Calculated properties

We ran PBEsol on AgIn₂Sn₂ (Fmm2) and found that its cell parameter a is 4.636 Å, its lattice parameter b is 4.683 Å, its unit cell dimension c is 21.94 Å, its ρ_calc is 8.017 g/cm^3, its ⟨d_NN⟩ is 3.112 Å and its average distance from Ag to its 12 nearest neighbors is 3.101 Å.

We ran HSE06 on V₄AlMo₃ (Fmmm) and found that its elastic Debye temperature θ_D is 472.0 K.

When Cs₂AgTlCl₂F₄ (I4/mmm) is calculated with SevenNet-l3i5+D3(BJ) (machine-learned potential), the highest zone-center phonon frequency of the computed cell is 339.6 cm^-1.

When AsSCl (P6₃mc) is calculated with PET-MAD-S 1.6+D3(BJ) (machine-learned potential), the formation energy is -0.45 eV/atom.

When CsAuCdSe₂ (Cmme) (biaxial ε_∥ = +1.5%, (001) plane) is calculated with PBEsol (remark: without LO-TO splitting), the ω_max(Γ) is 234 cm^-1.

When CrSbF6 (R-3) (+3% shear strain between [1-100] and [0001]) is calculated with r2SCAN (remark: doubtful: it relaxed to a cell whose proportions differ from the given one's by over 8%), the lowest ω_opt(Γ) (< 0 if imaginary) is 110.9 cm^-1.

When NiCu₃Al₂ (P3̄m1) is calculated with EAM (force field), the Hill-averaged shear modulus G_H is 24.45 GPa, the polycrystalline Young's modulus (Hill) is 66.59 GPa, the c11 is 115.4 GPa, the c12 is 59.28 GPa, the c13 is 53.81 GPa and the c33 is 163.8 GPa.

We ran r2SCAN on La₃Bi₆SbAs₂ (C2/m) (biaxial ε_∥ = -1%, (010) plane) and found that its first-shell As bond distance (max.) is 3.597 Å and its out-of-plane strain normal to (010) is 0.661 %.